Calculated properties

Zr4CN3 [Pm-3m] / DFT-r2SCAN / mass per unit volume 7.07 g/cm^3 / cohesion energy 7.33 eV/atom / total DOS at the Fermi energy 0.292 per eV per atom
Mn₂Fe₂Co intermetallic [R3m, No. 160] / DFT-r2SCAN / mass per unit volume 7.73 g/cm^3 / decomposition energy (negative if stable) 170 meV per atom / cohesion energy 4.07 eV/atom / total DOS at the Fermi energy 0.68 per eV per atom